Calculated properties

1. AlSBr (P3m1, #156): evGW0@PBEsol calculated band gap 4.74 eV
2. hexagonal WO3 (P6/mmm), +2% biaxial strain in the (11-20) plane: PBEsol (remark: doubtful) hole mass (harmonic mean over directions) 1.942 m_e
3. BaCaZr2O6 (barium calcium zirconium oxide) (Amm2, #38): r2SCAN mean electron effective mass 0.75 m_e
4. Cd<sub>2</sub>SrAs<sub>2</sub> (P-3m1, #164): PBEsol+D3 volume 24.2 Å³/atom
5. SrNiSO6 (P312): PBEsol formation energy -1.56 eV/atom
6. GaW<sub>3</sub>C<sub>2</sub> (P6<sub>3</sub>/mmc, #194), -1.6% biaxial strain in the (0001) plane: r2SCAN lattice constant a 3.016 Å, lattice constant c 18.57 Å, density 14.65 g/cm³, mean distance to the nearest neighbour 2.226 Å, shortest distance from Ga to its first shell of neighbours 2.773 Å, longest distance from Ga to its first shell of neighbours 3.016 Å
7. Nb6GeSb (Pm-3): r2SCAN volume 17.8 Å³/atom
8. Al<sub>3</sub>B<sub>4</sub>N<sub>6</sub>As (R3m, #160), -0.8% biaxial strain in the (0001) plane: TPSS density of states within about 0.4 eV of the Fermi level 0.063 states/eV per atom, energy relative to the unstrained cell 1.963 meV/atom, mean in-plane stress, positive in tension -3.969 GPa
9. Al<sub>2</sub>Ga<sub>5</sub>N<sub>7</sub> (Imm2, #44), Imm2 order with 48% unlike pairs: PBEsol formation energy -0.87 eV/atom
10. GaV<sub>3</sub>C (Pm-3m, #221): LDA (VWN) net magnetic moment 0.00 μB/atom
11. La4Pb3 (R-3): HSE06 calculated band gap 0.00 eV
12. WPbS<sub>2</sub>Se<sub>2</sub> (P-3m1, #164): rev-vdW-DF2 formation energy -0.12 eV/atom